At the DFT-LDA level, TiO<sub>2</sub> in the anatase structure with 1 interstitial Mg accompanying 1 Mg-for-Ti substitution per 8 formula units (lowest arrangement found, stress-free, space group P1, the ideal anatase cell's axes a ≤ b) (remark: not checked against measurements) shows a unit-cell dimension a of 3.779 angstrom, a length of lattice vector b of 3.874 angstrom, a c-axis length of 9.269 angstrom, a cell volume per formula unit of 33.93 Å3 and a max. cell-angle deviation from 90° of 0.4 °.
According to r2SCAN meta-GGA, wurtzite AlN with In on 8.33% of the cation sites and Lu on 8.33% of the cation sites (stress-free, one quasi-random Al40In4Lu4N48 cell) (remark: not checked against measurements) has an a-axis length of 3.193 angstrom and a unit-cell parameter c of 5.086 angstrom.
According to DFT (PBEsol), AlN in the NaCl (B1) structure containing 45.8% scandium on the metal sites (stress-free, one quasi-random Al26Sc22N48 cell) has an a-axis length of 4.266 angstrom.
According to r2SCAN meta-GGA, wurtzite AlN with 8.33% Nd on the cation sublattice (stress-free, one quasi-random Al44Nd4N48 cell) (remark: not checked against measurements) has an a-axis length of 3.179 angstrom and a unit-cell parameter c of 5.066 angstrom.
At the r2SCAN meta-GGA level, Ni<sub>2</sub>CaGe<sub>2</sub> (space group I4/mmm) shows a unit cell dimension a of 4.0483 angstrom and a c-axis length of 9.9808 angstrom.
According to DFT (PBEsol), wurtzite AlN with In on 8.33% of the cation sites ((0001) film at -3% biaxial strain, one quasi-random Al44In4N48 cell) (remark: not checked against measurements) has an a-axis length of 3.052 angstrom and a unit-cell parameter c of 5.135 angstrom.
According to r2SCAN meta-GGA, wurtzite AlN alloyed with Ca and Si at 8.33% and 8.33% of the cation sites, respectively ((0001) film at +3% biaxial strain, one quasi-random Al40Ca4Si4N48 cell) (remark: not checked against measurements) has an a-axis length of 3.239 angstrom and a unit-cell parameter c of 4.935 angstrom.
According to r2SCAN meta-GGA, ZB GaN:Mg,O (8.33% of cations replaced by Mg, 8.33% of anions by O) (stress-free, one quasi-random Ga44Mg4N44O4 cell) (remark: not checked against measurements) has an a-axis length of 4.510 angstrom.
At the DFT (PBEsol) level, cubic (zinc blende) AlN with 18.8 cation% substitutional Ca and compensating N vacancies (6.25% of N sites) (stress-free, one quasi-random Al39Ca9N45 cell) (remark: not checked against measurements) shows an a-axis length of 4.540 angstrom.
At the DFT (PBEsol) level, polar orthorhombic (Pca21) Hf<sub>0.5</sub>Zr<sub>0.5</sub>O<sub>2</sub> with Ce on 18.8% of the cation sites (stress-free, one quasi-random Hf13Zr13Ce6O64 cell) shows an a-axis length of 5.288 angstrom, a unit-cell dimension along the b axis of 5.121 angstrom and a unit-cell parameter c of 5.141 angstrom.
According to r2SCAN+rVV10, perovskite SrTiO3 with 1 Mg for Ti and 2 Nb for Ti in 8 formula units (lowest arrangement found, stress-free, space group P1, pseudocubic axes a ≤ b ≤ c) (remark: not checked against measurements; its symmetry isn't settled) has a unit-cell dimension a of 3.912 angstrom, a length of lattice vector b of 3.913 angstrom, a c-axis length of 3.967 angstrom, a cell volume per formula unit of 60.73 Å3 and a ⟨B–X–B⟩ angle (B = octahedral cation, X = bridging anion) of 170.8 °.
According to r2SCAN+rVV10, rock salt Al0.67Sc0.33N with La on 16.7% of the cation sites (stress-free, one quasi-random Al24Sc16La8N48 cell) (remark: not checked against measurements) has an a-axis length of 4.511 angstrom.
According to DFT-LDA, yttrium-doped zinc blende AlN, 50 at.% on the cation sublattice (stress-free, one quasi-random Al24Y24N48 cell) (remark: not checked against measurements) has an a-axis length of 4.749 angstrom.
According to r2SCAN meta-GGA, the planar-constrained layered hexagonal phase of AlN with 2.08% of the cations replaced by Zn and 2.08% of the anions by O (stress-free, one quasi-random Al47ZnN47O cell) (remark: not checked against measurements) has an a-axis length of 3.295 angstrom and a unit-cell parameter c of 4.149 angstrom.
According to r2SCAN+rVV10, wurtzite GaN with 16.7% La on the cation sublattice ((0001) film at 0% biaxial strain, one quasi-random Ga40La8N48 cell) (remark: not checked against measurements) has an a-axis length of 3.313 angstrom and a unit-cell parameter c of 5.331 angstrom.
According to DFT-LDA, Pca2₁ HfO<sub>2</sub> with Gd on 6.25% and Nb on 6.25% of the cation sites (stress-free, one quasi-random Hf28Gd2Nb2O64 cell) (remark: not checked against measurements) has an a-axis length of 5.193 angstrom, a unit-cell dimension along the b axis of 4.996 angstrom and a unit-cell parameter c of 5.014 angstrom.
At the r2SCAN+rVV10 level, wurtzite GaN alloyed with Be and Hf at 12.5% and 12.5% of the cation sites, respectively (stress-free, one quasi-random Ga36Be6Hf6N48 cell) (remark: not checked against measurements) shows an a-axis length of 3.196 angstrom and a unit-cell parameter c of 5.102 angstrom.
According to DFT (PBEsol), Ga<sub>0.75</sub>Sc<sub>0.25</sub>N in the NaCl (B1) structure containing 4.17% indium on the metal sites (stress-free, one quasi-random Ga34Sc12In2N48 cell) (remark: not checked against measurements) has an a-axis length of 4.312 angstrom.
According to r2SCAN+rVV10, yttrium-doped HfO<sub>2</sub> in the polar Pca2_1 phase, Y on 6.25% of cation sites with compensating V_O on 1.56% of O sites ((111) film at -1% biaxial strain, one quasi-random Hf30Y2O63 cell) (remark: not checked against measurements) has an a-axis length of 5.217 angstrom, a unit-cell dimension along the b axis of 5.017 angstrom and a unit-cell parameter c of 5.065 angstrom.
At the DFT (PBEsol) level, cubic (B1) Al<sub>0.75</sub>Sc<sub>0.25</sub>N with 4.17% cation-site Zn and 4.17% anion-site O substitution (stress-free, one quasi-random Al34Sc12Zn2N46O2 cell) (remark: not checked against measurements) shows an a-axis length of 4.182 angstrom.
According to r2SCAN meta-GGA, Mg3Ir (space group P63cm) has a unit cell dimension a of 7.859 angstrom and a c-axis length of 8.194 angstrom.
According to DFT-LDA, Mg/Ta co-substituted AlN in the layered hexagonal phase, kept flat, with cation-site fractions of 16.7% and 8.33%, respectively (clamped to the wurtzite phase's (0001) plane at -1% biaxial strain, one quasi-random Al36Mg8Ta4N48 cell) (remark: not checked against measurements) has an a-axis length of 3.132 angstrom and a unit-cell parameter c of 4.426 angstrom.
According to DFT-LDA, wurtzite GaN with 33.3% Yb on the cation sublattice (stress-free, one quasi-random Ga32Yb16N48 cell) (remark: not checked against measurements) has an a-axis length of 3.340 angstrom and a unit-cell parameter c of 5.219 angstrom.
According to DFT (PBEsol), wurtzite AlN with Mg on 6.25% of the cation sites and W on 2.08% of the cation sites (stress-free, one quasi-random Al44Mg3WN48 cell) (remark: not checked against measurements) has an a-axis length of 3.139 angstrom and a unit-cell parameter c of 4.994 angstrom.